Q: What does PBEsol give for InGa2AlP4 in I-42m?
A: The wavenumber of the lowest-lying optical phonon at the Brillouin zone centre (negative if imaginary) is 86.46 1/cm.